First-principles data

## hexagonal AlB2 (space group P6/mmm)
r²SCAN+rVV10 results
ΔH_f: -0.05 eV atom⁻¹
lab value: formation enthalpy = -16 kcal/mol (298 K)

## cubic ScHf3N4 (space group Pm-3m)
DFT (r2SCAN) results
ΔH_f: -2.03 eV atom⁻¹

## CaGeTe2 (space group Pm)
r²SCAN+rVV10 results
ΔH_f: -0.95 eV atom⁻¹

## hexagonal Laves phase HfCr2
DFT (r2SCAN) results
ΔH_f: 0.11 eV atom⁻¹

## TbGa (space group Cmcm)
DFT (r2SCAN) results
ΔH_f: -0.76 eV atom⁻¹

## ZnInAlTe4 (space group I-4)
DFT (r2SCAN) results
ΔH_f: -0.54 eV atom⁻¹

## rhombohedral Bi3MgO6 (space group R-3)
r²SCAN+rVV10 results
ΔH_f: -1.52 eV atom⁻¹

## orthorhombic Y11Ni4Al9 (space group Cmmm)
DFT (r2SCAN) results
ΔH_f: -0.50 eV atom⁻¹

## monoclinic LiZn3Ga (space group P21/m)
DFT (r2SCAN) results
ΔH_f: -0.13 eV atom⁻¹

## cubic Hf4MoIr3 (space group Im-3m)
DFT (r2SCAN) results
ΔH_f: -0.88 eV atom⁻¹

## ZrSi2-type HfSi2
DFT (r2SCAN) results
ΔH_f: -0.56 eV atom⁻¹

## hexagonal Pt2Te (space group P63/mmc)
r²SCAN+rVV10 results
ΔH_f: -0.18 eV atom⁻¹

## Nb7Fe6 (space group R-3m)
DFT (r2SCAN) results
ΔH_f: -0.02 eV atom⁻¹

## monoclinic Be2Ge2AsP3 (space group C2)
DFT (r2SCAN) results
ΔH_f: -0.31 eV atom⁻¹

## FeCo4Ni8 (space group C2/m)
DFT (r2SCAN) results
ΔH_f: -0.02 eV atom⁻¹

## orthorhombic Cu2SiS3 (space group Cmc21)
r²SCAN+rVV10 results
ΔH_f: -0.55 eV atom⁻¹